monoclinic InGaO3 / GGA-PBEsol / average bond length from Ga to its 4 closest atoms 1.862 Å
Sr2Ca4SnGeO2 (Cmmm, No. 65) / HSEsol (remark: doubtful: it includes the strain energy of another functional's geometry) / mixing energy relative to Sr6SnGeO2 and Ca6SnGeO2 in the P4/mmm structure 21.65 meV atom⁻¹
Sb2SeTe2 (P1, No. 1), neutral Te-on-Se antisite defect (Te_Se) (3-fold site), 30-atom cell, from the pure elements / PBE+D3(BJ) / energy of formation 0.24 eV
gallium(III) nitride (GaN), O on the N site (O_N), 1 in 18 / GGA-PBE / cell length a 3.233 Å / lattice parameter c 5.277 Å / doped-site bond distance d_avg, averaged over the 4 nearest neighbours 2.051 Å / volume change per atom 1.319 %